Calculations on a freestanding 1.24 nm thick membrane with (100) surface orientation, made of cubic cobalt disilicide (space group Fm-3m) (9 atomic planes, Si termination on each side, ordered F adsorption on the top surface at 7.1 atoms nm⁻², [001] transport at 300 K) with PBEsol on rescaled r2SCAN geometries (remark: not checked against measurements) yield a ballistic conductance per width of 12.6 G₀/nm, a ballistic conductance per cross-sectional area of 0.786 ×10¹⁵ S/m², a ratio to the bulk's ballistic conductance per area of 0.975, a ratio to the bulk's conductivity (at the same constant relaxation time) of 0.737 and a ratio to the clean film's ballistic conductance (along the same crystal direction) of 0.846. Calculations on a freestanding 0.99 nm thick membrane with (001) surface orientation, made of orthorhombic Ru2Si (space group Pnma) (16-atomic-layer slab, both surfaces Si-terminated, unrelaxed spacing of 0.24 Å to the subsurface Ru layer, T = 300 K, transport along [100]) with RPBE on rescaled r2SCAN geometries (remark: not checked against measurements) yield a ballistic conductance per width (Fermi level shifted by -0.2 eV) of 4.92 G₀/nm, a ballistic conductance per width (Fermi level shifted by -0.1 eV) of 5.20 G₀/nm, a ballistic conductance per width (Fermi level shifted by +0.1 eV) of 5.22 G₀/nm and a ballistic conductance per width (Fermi level shifted by +0.2 eV) of 5.32 G₀/nm. With RPBE on rescaled r2SCAN geometries, we obtain for a freestanding 4.97 nm thick membrane with (111) surface orientation, made of cubic nickel disilicide (space group Fm-3m) (48-atomic-layer slab, both surfaces Si-terminated, unrelaxed spacing of 0.78 Å to the subsurface Ni layer, T = 300 K, transport along [10-1]) (remark: not checked against measurements) a ballistic conductance per width of 32.7 G₀/nm, a ballistic conductance per cross-sectional area of 0.501 ×10¹⁵ S/m², a ratio to the bulk's ballistic conductance per area of 0.841 and a ratio to the bulk's conductivity (at the same constant relaxation time) of 0.661. With r2SCAN, we obtain for a freestanding 1.35 nm thick membrane with (110) surface orientation, made of cubic rhodium metal (space group Fm-3m) (10-layer slab at 300 K, current in the [1-10] direction) (remark: not checked against measurements; magnetic here, unlike the bulk, perhaps spuriously; functionals differ widely on its moments) a ballistic conductance per width of 26.6 G₀/nm, a ballistic conductance per cross-sectional area of 1.53 ×10¹⁵ S/m², a ratio to the bulk's ballistic conductance per area of 0.663, a ratio to the bulk's conductivity (at the same constant relaxation time) of 0.503 and a share of the ballistic conductance in the better-conducting spin channel of 50 %. With PBEsol on rescaled r2SCAN geometries, we obtain for a freestanding 1.84 nm thick membrane with (010) surface orientation, made of orthorhombic nickel monosilicide (space group Pnma) (thickness: 11 atomic layers, top-side adsorbate: ordered F at 3.5 atoms/nm², temperature: 300 K, transport direction: [100]) (remark: not checked against measurements) a ballistic conductance per width (Fermi level shifted by -0.2 eV) of 11.6 G₀/nm, a ballistic conductance per width (Fermi level shifted by -0.1 eV) of 11.8 G₀/nm, a ballistic conductance per width (Fermi level shifted by +0.1 eV) of 13.4 G₀/nm and a ballistic conductance per width (Fermi level shifted by +0.2 eV) of 12.9 G₀/nm. With RPBE on rescaled r2SCAN geometries, we obtain for a freestanding 0.64 nm thick membrane with (110) surface orientation, made of cubic IrAl (space group Pm-3m) (3-layer slab at 300 K, current in the [1-10] direction) (remark: not checked against measurements) a ballistic conductance per width (Fermi level shifted by -0.2 eV) of 7.22 G₀/nm, a ballistic conductance per width (Fermi level shifted by -0.1 eV) of 7.22 G₀/nm, a ballistic conductance per width (Fermi level shifted by +0.1 eV) of 6.76 G₀/nm and a ballistic conductance per width (Fermi level shifted by +0.2 eV) of 6.87 G₀/nm. Calculations on a free-standing 1.18 nm thick (001) film of NbAs (space group I41md) (8 atomic layers, unlike faces with the top one Nb-terminated, 300 K, current along the more conductive in-plane <100> axis) with RPBE on rescaled r2SCAN geometries (remark: not checked against measurements) yield a ballistic conductance per width (Fermi level shifted by -0.2 eV) of 6.75 G₀/nm, a ballistic conductance per width (Fermi level shifted by -0.1 eV) of 6.06 G₀/nm, a ballistic conductance per width (Fermi level shifted by +0.1 eV) of 4.45 G₀/nm and a ballistic conductance per width (Fermi level shifted by +0.2 eV) of 4.58 G₀/nm. With r2SCAN, we obtain for a freestanding 4.97 nm thick membrane with (0001) surface orientation, made of hexagonal osmium (space group P63/mmc) (23-layer slab at 300 K, current in the [11-20] direction) (remark: not checked against measurements) a ballistic conductance per width of 78.4 G₀/nm, a ballistic conductance per cross-sectional area of 1.22 ×10¹⁵ S/m², a ratio to the bulk's ballistic conductance per area of 1.04 and a ratio to the bulk's conductivity (at the same constant relaxation time) of 0.984.